{"compound": "regular Si-O bond near the interface of SiO2 on Si(001)", "system": "0.7 Å into the amorphous SiO2 from interface 1, total charge 0, reaction: among the atoms of Si-O + H2O, a step that breaks O-H and forms Si-O and O-H", "method": "r2SCAN meta-GGA", "remark": "one path at one site in one model; a more direct path may be much lower; the reactants have a lower arrangement; not checked against measurements", "activation energy of the forward reaction [eV]": 1.12}
{"compound": "regular Si-N bond near the interface of nitrided SiO2 on 4H-SiC(11-20)", "system": "0.8 Å into the 4H-SiC from interface 1, total charge 0, reaction: Si-N + H2 → Si-H + H-N", "method": "HISS", "remark": "one path at one site in one model; not checked against measurements", "activation energy of the forward reaction [eV]": 2.14, "E_a,rev [eV]": 1.17, "reaction energy ΔE_r (E_FS − E_IS) [eV]": 0.97}